Computed values

When the Pt(111)/wz-Al₀.₆₇Sc₀.₃₃N(0001)/Pt(111) heterostructure under short-circuit conditions (8 cation planes thick, ordered alloy with zigzag chains of the rarer cation, fcc Pt strained to fit the film, abrupt single-domain model, with 2/3 N added for each outermost cation at its top interface, polarized away from the top interface, planes counted from the interface that the polarization points away from) is calculated with r²SCAN+rVV10 (remark: not checked against measurements; an electrode reconstructed), the mean Bader charge per cation in cation plane 1 is 2.24 e, the mean Bader charge per cation in cation plane 2 is 2.23 e, the mean Bader charge per cation in cation plane 3 is 2.23 e, the mean Bader charge per cation in cation plane 4 is 2.23 e, the mean Bader charge per cation in cation plane 5 is 2.23 e and the mean Bader charge per cation in cation plane 6 is 2.23 e.

When the etch step *In + *OH + HI(g) → *In-I + H2O(g) (HI turning OH into H2O, with its I going to In) on amorphous InGaZnO4 with 6.9 OH per nm² (1.16 nm² cell) is calculated with r²SCAN+rVV10 (remark: not checked against measurements; no saddle was found; one patch of a glass that a learned potential made; the barrier from the intact adsorbed state is unknown; the surface is metastable, as it has a lower form), the ΔE‡ relative to the initial state is 0.00 eV.

We ran r²SCAN+rVV10 on an unsupported 7-cation-layer (100) slab cleaved from ferroelectric o-ZrO₂ (Pca21) (bulk P ∥ c, clean slab) (remark: the same calculation in HSE06 missed its lab check; the k-mesh can miss a band edge) and found that its ionisation potential from the bulk valence band maximum averaged over the two faces is 7.79 eV.

We ran HSE on an O vacancy with added H near the interface of amorphous Al2O3 on amorphous InGa3Zn2O8 (1.2 Å into the amorphous Al2O3 from interface 1) (remark: one site in one model; the passivant doesn't stay bonded at the defect; its depth differs with its charge) and found that its integrated spin density in charge state +3 is 0.00 μ_B, its d(H–O), shortest bond of the H atom, q = +3 is 0.978 Å and its IAO partial charge on H (charge state +3) is 0.39 e.

When a pseudomorphic Cu film on Rh(100) is calculated with rev-vdW-DF2 (remark: the same calculation in r2SCAN+rVV10 missed its lab check on wetting), the wetting energy per atom for monolayer 1 (relative to unstrained bulk metal, negative if wetting is favorable) is -0.35 eV, the layer-resolved formation energy per atom, ML 2, relative to unstrained bulk metal is 0.00 eV, the layer-resolved formation energy per atom, ML 3, relative to unstrained bulk metal is 0.00 eV, the first-monolayer wetting energy per unit area relative to the bulk metal (negative = wetting) is -0.78 J/m2, the binding energy per atom of the first monolayer relative to free atoms (positive = bound) is 3.95 eV and the overlayer-to-subsurface energy difference per atom, E_sub − E_surf, for the first ML capped by one substrate layer is 0.66 eV.

We ran rev-vdW-DF2 on zirconium disilicide(1 1 0) surface (No. 63) (outer planes as cut: Si/Si/Si/Zr at depths of 0.0/0.4/1.1/1.6 Å, axes: 3.7 × 14.8 × 3.7 Å) (remark: not checked against measurements) and found that its surface energy γ (at mid-range chemical potentials) is 1.81 J/m2, its surface energy γ (Si-poor limit) is 1.84 J/m2 and its surface energy γ (Si-rich limit) is 1.78 J/m2.

We ran ωB97M(2) with measured sublimation enthalpies and rev-vdW-DF2's formation energy of the solid on the reaction TiCl4(g) + 5/2 [AlI3]2(g) + 7/2 H2(g) → TiAl(s) + 4 AlClI2(g) + 7 HI(g) (remark: the same calculation in ωB97M-V missed its lab check) and found that its ΔH_rxn(298 K) is 8.53 eV.

When a W atom (bonded to 1 O at 2.04 Å and 10 W at 2.71 to 3.18 Å; bonded to the added O; 4.4 Å into the electrode from the electrode's outer plane) at interstitial O (3.5 Å into the electrode from the electrode's outer plane) in a stack of m-HfO₂(010) between two W(110) contacts (5.6 extra O/nm²) is calculated with LAK ΔSCF on r²SCAN geometries (remark: atoms' shifts narrowly missed their lab check; one small model of the interface), the W 4f core-level shift relative to the same atom in the defect-free structure is 0.20 eV.